Si₂Se (space group Cmcm, No. 63), ultrathin sheet, 2-layer slab; r2SCAN; CBM depth below vacuum: 4.6 eV
Ru₄IrNiAl₆ (space group P4mm, No. 99), neutral vacant Ru site (Va_Ru) (site 4 of 4), supercell size: 48 atoms; r2SCAN; electronic density of states near the Fermi level (within about 0.4 eV): 0.491 states/eV per atom
Sc₄AuGa₃ (1 1 0) surface (space group P4/mmm, No. 123), thickness t = 7.1 Å; SevenNet-l3i5 (machine-learned potential); surface energy γ: 0.9 J m-2
InGa5N3As3 (space group P3m1), C substituting for N (site 1 of 3), 1 in 12; r2SCAN; unit-cell edge length a: 3.633 Å; unit-cell parameter c: 18.26 Å; average distance from the dopant site to its 4 nearest neighbors: 2.067 Å; volumetric strain based on volume per atom: 0.218 %
RuAl₂ (space group Fddd, No. 70), substitutional Au impurity at the Al site (Au_Al), 1 out of 16; r2SCAN; substitution energy E_sub: 2.3 eV
In₄AlAs₃Sb₂ (space group R3m, No. 160); HSE06; electronic density of states near the Fermi level (within about 0.2 eV): 0.024 states/eV per atom
SrAuZn2Sn (space group I4mm), (100) surface, 6.7 Å film; SevenNet-l3i5 (machine-learned potential); surface energy γ: 0.5 J m-2
Sc₃Ir₂CoSn₃ (space group P6̄2m, No. 189), substitutional Nb impurity at the Sc site (Nb_Sc), 1 out of 9; PBEsol (remark: doubtful); electronic density of states near the Fermi level (within about 0.4 eV): 0.514 states/eV per atom; total magnetic moment per cell: 0.000 μB; maximum spin magnetic moment on a single atom: 0.000 μB
PbCdSnSe₃ (space group C2, No. 5); HSE06; cell volume per atom: 27 Å3/atom
lutetium aluminum garnet (LuAG); DD-RSH-CAM; theoretical max. energy gap near EF: 8.451 eV; theoretical energy separation between the highest filled and lowest empty states: 8.451 eV; vs expt.: band gap 7.0 eV (garnet)
InSn2, (001) film, about 7 Å thick; PBEsol; unit-cell edge length a: 3.270 Å; average nearest-neighbour interatomic distance: 3.270 Å; distance between the outermost atomic planes: 4.780 Å
KGeVCl₆ (112̄0) surface (space group P312, No. 149), thickness t = 9.8 Å; HSE06; ionisation energy: 7.2 eV
2H-tungsten diselenide (space group P6₃/mmc, No. 194), substitutional Cr impurity at the W site (Cr_W), 1 out of 8; r2SCAN+rVV10; substitution energy E_sub: 0.7 eV
PtPdAg₁₄ (space group Amm2, No. 38), neutral Pt-on-Ag antisite (Pt_Ag) (site 2 of 7), supercell size: 32 atoms; r2SCAN; electronic density of states near the Fermi level (within about 0.4 eV): 0.292 states/eV per atom
ScHf2Rh4Zn (space group R-3m); HSE12s; electronic density of states near the Fermi level (within about 0.2 eV): 0.461 states/eV per atom
SrSn₂Te₃ (space group P3̄m1, No. 164); HSE06; unit-cell edge length a: 4.582 Å; unit-cell parameter c: 11.30 Å; mass per unit volume: 5.720 g/cm3; average nearest-neighbour interatomic distance: 3.228 Å; minimum interatomic distance: 3.203 Å